First-principles data

InGa3As4 [Amm2], neutral As vacancy (next to 2 Ga and 2 In), 32-atom cell, from the pure elements
functional: PET-OMat-S+D3(BJ) (machine-learned potential)
formation energy: 1.83 eV

GeSi [Cm], neutral Si vacancy (site 5 of 5), 30-atom host supercell, Si-rich regime
functional: DFT-PBEsol
formation energy: 2.78 eV

Sr3Hg2 [P4/mbm], neutral Sr vacancy (4-fold site), 30-atom cell, Sr-rich
functional: PET-MAD-S 1.6 (machine-learned potential)
formation energy: 0.92 eV

MgN2Ru [R3m], neutral Mg vacancy, 28 atoms per supercell, pure elements as reference
functional: DFT-PBE
formation energy: 2.93 eV

GeN8Si5 [I-4], neutral N vacancy (next to 1 Ge and 2 Si), 28 atoms per supercell, pure elements as reference
functional: DFT-PBEsol
formation energy: 4.29 eV

Ir2O8RuTi [Pmmm], neutral Ru-on-Ir antisite defect (site 2 of 2), 24 atoms per supercell, pure elements as reference
functional: PET-OMat-S (machine-learned potential)
formation energy: -0.82 eV

CdMgO3Zn [P3m1], neutral O vacancy (next to 3 Mg and 1 Zn), 36 atoms per supercell, pure elements as reference
functional: DFT (LDA)
remark: doubtful: it includes the strain energy of another functional's geometry
formation energy: 5.92 eV

Al2Ti [Cmmm], neutral Ti vacancy, 36-atom host supercell, Ti-rich regime
functional: BLYP
remark: doubtful: it includes the strain energy of another functional's geometry
formation energy: 1.34 eV

Ge2STe [Pm], neutral Ge-on-S antisite defect, 32 atoms per supercell, pure elements as reference
functional: DFT (LDA)
remark: doubtful
formation energy: 1.52 eV

MoNbS8W2 [P-6m2], neutral S vacancy (site 2 of 4), 36 atoms per supercell, pure elements as reference
functional: DFT (LDA)
remark: doubtful: it includes the strain energy of another functional's geometry
formation energy: 3.16 eV

LiIrGa2 [I4/mmm], neutral Ir vacancy, under +1.5% of biaxial strain in the (001) plane, 32-atom cell, from the pure elements
functional: SCAN
remark: doubtful: it includes the strain energy of another functional's geometry
formation energy: 2.45 eV

Ga2SSe, neutral S-on-Se antisite defect in a sheet, 36 atoms per supercell, pure elements as reference
functional: SevenNet-l3i5 (machine-learned potential)
formation energy: -0.19 eV

Ba3Sr [Fm-3m], neutral Sr-on-Ba antisite defect (next to 8 Ba), 32-atom host supercell, Ba-rich regime
functional: DFT-PBE
remark: doubtful: it includes the strain energy of another functional's geometry
formation energy: -0.04 eV

BiLa2O2 [I4/mmm], neutral O interstitial, 25 atoms per supercell, pure elements as reference
functional: SCAN
remark: doubtful: it includes the strain energy of another functional's geometry
formation energy: -2.49 eV

zinc-blende InAs [F-43m], neutral As vacancy, 32-atom cell, In-rich
functional: DFT-PBE
formation energy: 2.07 eV

CdMgO4Zn2 [P3m1], neutral Zn-on-Cd antisite defect, 32 atoms per supercell, pure elements as reference
functional: DFT (LDA)
remark: doubtful: it includes the strain energy of another functional's geometry
formation energy: -1.13 eV

WMo3S8 [Pmm2], neutral S vacancy (site 1 of 4), 24-atom cell, from the pure elements
functional: SevenNet-l3i5+D3(BJ) (machine-learned potential)
formation energy: 3.23 eV

C2NbTa [R-3m], neutral Nb-on-Ta antisite defect, 28 atoms per supercell, pure elements as reference
functional: SevenNet-l3i5 (machine-learned potential)
formation energy: 0.19 eV

B2 RuZr, neutral Ru vacancy, 32-atom host supercell, Zr-rich regime
functional: DFT-PBE
formation energy: 0.64 eV

Al4SiO8 [C2/m], neutral Al vacancy (4-fold site), 26-atom cell, from the pure elements
functional: SevenNet-l3i5 (machine-learned potential)
formation energy: 11.51 eV

In2GaAlN4 [I-4], neutral N vacancy, 32-atom cell, from the pure elements
functional: DFT (LDA)
remark: doubtful: it includes the strain energy of another functional's geometry
formation energy: 3.15 eV

cubic gallium(III) antimonide, neutral Sb vacancy, 32-atom host supercell, Sb-rich regime
functional: PW91
remark: doubtful: it includes the strain energy of another functional's geometry
formation energy: 2.16 eV

In6LaLi [P4/mmm], neutral In vacancy (next to 8 In and 4 La), 32 atoms per supercell, pure elements as reference
functional: DFT-PBE
remark: doubtful: it includes the strain energy of another functional's geometry
formation energy: 0.55 eV

Al2Co [P-3m1], neutral Al-on-Co antisite defect, 27-atom host supercell, Al-rich regime
functional: MACE-MPA-0 (machine-learned potential)
formation energy: -0.12 eV

BiSb3Se3Te3 [P1], neutral Se vacancy (next to 2 Bi and 4 Sb), 30 atoms per supercell, pure elements as reference
functional: PBE+D3(BJ)
formation energy: 2.03 eV

C3NbTa2 [Immm], neutral Nb vacancy, 30 atoms per supercell, pure elements as reference
functional: MACE-MPA-0 (machine-learned potential)
formation energy: 3.74 eV

CdSTe2Zn2 [Cm], neutral Te vacancy (next to 1 Cd and 3 Zn), 36 atoms per supercell, pure elements as reference
functional: DFT (LDA)
remark: doubtful: it includes the strain energy of another functional's geometry
formation energy: 3.33 eV

Ni5Ti [F-43m], neutral Ni vacancy (6-fold site), 24-atom host supercell, Ni-rich regime
functional: DFT-r2SCAN
formation energy: 1.42 eV

SnS2 (stannic sulfide), neutral S vacancy in a sheet, 36-atom host supercell, Sn-rich regime
functional: DFT-PBEsol
formation energy: 1.13 eV

SnSi4C5 [P3m1], neutral Si interstitial, 30-atom cell, from the pure elements
functional: DFT-PBE
remark: doubtful
formation energy: 5.97 eV

AlB2-type titanium diboride, neutral C in an interstitial position, 24-atom host supercell, B-rich regime
functional: PET-MAD-S 1.6 (machine-learned potential)
formation energy: 5.62 eV

transjordanite (dinickel phosphide), neutral Ni vacancy (4-fold site), 27-atom host supercell, Ni-rich regime
functional: DFT-PBE
remark: doubtful: it includes the strain energy of another functional's geometry
formation energy: 0.61 eV